With LAK on r²SCAN geometries, we obtain for a Zn atom (bonded to 5 O; 4.00 Å from the defect) at an O vacancy holding one H (charge -1; as H on metal; the missing O was bonded to 1 In, 1 Ga and 1 Zn; nearest metals Ga at 1.8 Å, Zn at 1.9 Å, Zn at 2.5 Å, In at 2.7 Å and Ga at 3.6 Å) in amorphous In-Ga-Zn-O (In:Ga:Zn = 2:1:2) (remark: such values missed their lab check; a learned potential made the glass; it may ionize in a larger cell; metals trap two of the electrons, and in HSE06 such forms are almost never as stable as charge +1) a ⁶⁷Zn C_Q of 17.0 MHz.
With r2SCAN meta-GGA, we obtain for a Zn atom (bonded to 5 O; 3.55 Å from the defect) at interstitial H (charge -1; as a hydroxyl; nearest metals Zn at 2.2 Å, Zn at 2.4 Å, Zn at 2.5 Å, Zn at 2.5 Å and Zn at 2.6 Å) in amorphous oxide of In and Zn in the atomic ratio 1:2 (remark: such values missed their lab check; a learned potential made the glass; it may ionize in a larger cell; metals trap two of the electrons, and in HSE06 such forms are almost never as stable as charge +1; includes a lasting rearrangement of the glass) a ⁶⁷Zn C_Q of 17.3 MHz and a ηQ of 0.71.